According to PET-MAD-S 1.6+D3(BJ) (machine-learned potential), BeZnSeTe (Pmm2) (+2.4% biaxial strain in the (100) plane) has an energy relative to the unstrained structure of 4.696 meV atom⁻¹ and a mean in-plane stress (negative in compression) of 1.278 GPa.

At the DFT (PBE) level, LaY5O9 (Cm, monoclinic) (+0.8% biaxial strain in the (001) plane) shows an energy relative to the unstrained structure of 1.337 meV atom⁻¹ and a mean in-plane stress (negative in compression) of 1.968 GPa.

At the PBE+D3(BJ) level, SiO2 (P6222, hexagonal) (-1.5% biaxial strain in the (11-20) plane) shows an energy relative to the unstrained structure of 3.517 meV atom⁻¹ and a mean in-plane stress (negative in compression) of -2.728 GPa.

At the MACE-MPA-0 (machine-learned potential) level, PtNi3 (Cmmm, orthorhombic) (+1.5% shear strain between [010] and [100]) shows an energy relative to the unstrained structure of 1.101 meV atom⁻¹ and a σ_shear of 1.909 GPa.